First-principles data

Pd2Cu7Sn3 (space group P3m1, #156) by r²SCAN → mean density of states in a window of roughly ±0.4 eV centred on E_F 0.250 states/eV per atom
Mo6Al7 (space group R-3m, #166), +2% uniaxial strain parallel to [0001] by TM → mean density of states in a window of roughly ±0.4 eV centred on E_F 0.584 states/eV per atom
Co3RuNi4Si4 (space group P-1, #2), -2% (100) biaxial strain by r²SCAN → mean density of states in a window of roughly ±0.4 eV centred on E_F 0.737 states/eV per atom, strain energy 9.287 meV atom⁻¹, avg. in-plane stress (+ = tension) -6.810 GPa
ordered Ge0.8125Sn0.1875 (space group R3m, #160) by PBEsol → mean density of states in a window of roughly ±0.4 eV centred on E_F 0.076 states/eV per atom
SbAlPAs (space group Cm) by PBEsol → mean density of states in a window of roughly ±0.4 eV centred on E_F 0.193 states/eV per atom
Ba2Ir3Pt (space group R-3m, #166) by r²SCAN → mean density of states in a window of roughly ±0.4 eV centred on E_F 0.750 states/eV per atom
NbPd6Cu (space group Amm2, #38) by r²SCAN → mean density of states in a window of roughly ±0.4 eV centred on E_F 0.694 states/eV per atom, total energy with respect to the P4/mmm-ordered phase 6.323 meV atom⁻¹
W2TiMoTe8 (space group P3m1, #156) by r²SCAN → mean density of states in a window of roughly ±0.4 eV centred on E_F 0.237 states/eV per atom
Ta9S8 (space group P1, #1) by LDA → mean density of states in a window of roughly ±0.4 eV centred on E_F 0.415 states/eV per atom
TaRh6Al5 (space group Cmmm) by PBEsol → mean density of states in a window of roughly ±0.4 eV centred on E_F 0.578 states/eV per atom
Ni2Pd2Au3In2 (space group P-1, #2), P-1-ordered, unlike-pair fraction 43% by r²SCAN+rVV10 → mean density of states in a window of roughly ±0.4 eV centred on E_F 0.456 states/eV per atom
Nb4MnRu (space group Pmma, #51) by AM05 → mean density of states in a window of roughly ±0.4 eV centred on E_F 0.777 states/eV per atom
In3Al3PSb5 (space group Pmm2) by r²SCAN → mean density of states in a window of roughly ±0.4 eV centred on E_F 0.379 states/eV per atom
La2RhIn8 (space group P4/mmm), +0.75% shear strain between [001] and [110] by optB88-vdW → mean density of states in a window of roughly ±0.4 eV centred on E_F 0.436 states/eV per atom
AgCu2PTe4 (space group P1) by PBEsol → mean density of states in a window of roughly ±0.4 eV centred on E_F 0.440 states/eV per atom, total energy with respect to the I-42m-ordered phase 45.37 meV atom⁻¹
Ta2CN (space group P-3m1, #164) by WC → mean density of states in a window of roughly ±0.4 eV centred on E_F 0.346 states/eV per atom
ordered Hf2.5Zr1.5PtCu (space group Cm, #8), external pressure of 4.5 GPa by PBEsol → mean density of states in a window of roughly ±0.4 eV centred on E_F 0.647 states/eV per atom
CrPd2 (space group P21/m, #11) by PBEsol → mean density of states in a window of roughly ±0.4 eV centred on E_F 1.126 states/eV per atom, maximum local spin moment 2.770 μ_B
WMoC (space group Pca21, #29), +0.8% uniaxial strain parallel to [001] by vdW-DF2 → mean density of states in a window of roughly ±0.4 eV centred on E_F 0.544 states/eV per atom
KUCuS3 (space group Cmcm) by PBEsol → mean density of states in a window of roughly ±0.4 eV centred on E_F 0.954 states/eV per atom, spin polarisation of the electronic states near the Fermi level 97.04 %, maximum local spin moment 1.771 μ_B
Pd8Zn2P (space group C2/m, #12) by PBEsol → mean density of states in a window of roughly ±0.4 eV centred on E_F 0.473 states/eV per atom
Zr8Co2N (space group C2/m, #12), +2.4% uniaxial strain parallel to [010] by MS1 (remark: doubtful: the average over energy may be far from the value at the Fermi level itself, and can even change the other way) → mean density of states in a window of roughly ±0.4 eV centred on E_F 0.930 states/eV per atom
La8Hg2Ag (space group C2/m, #12) by r²SCAN → mean density of states in a window of roughly ±0.4 eV centred on E_F 1.055 states/eV per atom
C18H12CuS12 (space group P-1, #2), +1.5% biaxial (010) strain at constant perpendicular cell length by HSE06+D3(BJ) → mean density of states in a window of roughly ±0.4 eV centred on E_F 0.116 states/eV per atom, strain energy 1.109 meV atom⁻¹, avg. in-plane stress (+ = tension) 0.883 GPa
Sc6Bi2SbS3 (space group C2/m, #12) by N12 → mean density of states in a window of roughly ±0.4 eV centred on E_F 0.539 states/eV per atom
Au4Ag3In3Sn2 (space group R3m, #160) by optPBE-vdW → mean density of states in a window of roughly ±0.4 eV centred on E_F 0.349 states/eV per atom
Zr8SiC3 (space group R-3m, #166), external pressure of 12 GPa by r²SCAN → mean density of states in a window of roughly ±0.4 eV centred on E_F 0.513 states/eV per atom
Hf3Co2Ru2Si5 (space group Pmm2, #25) by BEEF-vdW → mean density of states in a window of roughly ±0.4 eV centred on E_F 0.499 states/eV per atom
NpGe3 (space group P4/mmm, #123) by PBEsol+SOC → mean density of states in a window of roughly ±0.4 eV centred on E_F 1.169 states/eV per atom, maximum local spin moment 2.347 μ_B, highest atom-resolved orbital moment m_L in absolute value 1.949 μ_B
Cr4MgGa (space group P4/nmm, #129) by r²SCAN (remark: not the ground state; doubtful: the cells may be in different spin or electronic states, so their differences needn't come from the stated change) → mean density of states in a window of roughly ±0.4 eV centred on E_F 0.435 states/eV per atom, polycrystalline shear modulus in the Voigt-Reuss-Hill approximation 84.05 GPa, VRH Young's modulus 199.2 GPa, single-crystal elastic constant C11 230.1 GPa, single-crystal elastic constant C12 66.17 GPa, single-crystal elastic constant C13 61.53 GPa
Ir4SiGe (space group Pmn21), +5.4% shear strain between [100] and [001] by v2-sregTM → mean density of states in a window of roughly ±0.4 eV centred on E_F 0.507 states/eV per atom
LaWO4 (space group C2/c, #15), -1% (010) biaxial strain by rMS-RPBEl → mean density of states in a window of roughly ±0.4 eV centred on E_F 0.411 states/eV per atom